DFT results

PBEsol+D3 predicts that the (101̄0) face of wurtzite magnesium telluride (film thickness 4.0 Å) (remark: doubtful: it includes the strain energy of another functional's geometry) has a surface energy of 0.40 J/m2.
DFT (PBE) predicts that Ta₆C₂N in No. 149 has a density of states within about 0.4 eV of the Fermi level of 0.341 states/eV per atom.
r2SCAN+rVV10 gives the (11-20) surface of TaPbS2 in P63/mmc (8.2 Å film) a work function of 3.97 eV.
DFT (PBE) predicts that the (0001) face of intermetallic Cu₃Sn in No. 194 (film thickness 6.5 Å) has a work function of 4.51 eV.
AM05 gives a 2D slab of bismuth(III) telluride an ionization energy of 5.29 eV.
DFT-LDA gives a slab cut parallel to the (111) plane of cobalt (ca. 8 Å thick, outermost cobalt exchanged for rhodium) a density of states within about 0.2 eV of the Fermi level of 1.568 states/eV per atom, a spin polarisation near the Fermi level of -27.00 % and a largest spin moment on one atom of 1.772 μB.
HSE06 hybrid DFT gives a neutral native copper interstitial (Cuᵢ) in copper aluminum tin oxide CuAlSnO₄ in No. 74 (28-atom simulation cell) a net spin moment of the cell of 1 μB and a largest spin moment on one atom of 0.403 μB.
r2SCAN meta-GGA gives WMo3S6Se2 in P3m1 a computed widest gap near the Fermi level of 0.485 eV and a computed gap between filled and empty levels of 0.485 eV.
PET-MAD-S 1.6 (machine-learned potential) gives substitutional strontium on the cesium site (Sr_Cs) in cesium hexabromoselenate in No. 225 (1 out of 8) a substitution energy of -1.50 eV.
HSE06 hybrid DFT predicts that the yttrium scandium aluminum nitride YScAl₄N₆ in No. 6 has a computed band gap of 2.47 eV.
GFN1-xTB (tight binding) predicts that a neutral vacant silicon site (Va_Si) (site 4 of 8) in Si₈C₇Ge in No. 6 (32-atom simulation cell) has a density of states within about 0.4 eV of the Fermi level of 0.230 states/eV per atom.
Experiment gives TiAl (L10 (γ), P4/mmm) a formation enthalpy of -75.3 kJ/mol, or -0.39 eV/atom (298 K). DFT (PBEsol) predicts that titanium aluminide in No. 187 has an energy of formation of -0.25 eV/atom.
SCAN gives the (0 0 1) face of Cd₂P₃Cl in No. 15 (film thickness 11.3 Å) an ionization energy of 5.34 eV.
SevenNet-l3i5 (machine-learned potential) gives ordered Na₀.₅Li₀.₅NbO₃ in No. 146 an energy of formation of -2.44 eV/atom.
DFT-LDA gives the (1 0 0) face of C54-titanium disilicide (film thickness 7.2 Å) a density of states within about 0.2 eV of the Fermi level of 0.663 states/eV per atom.
HSE06 hybrid DFT predicts that ScAlN2 in P-6m2 has a computed band gap of 3.08 eV.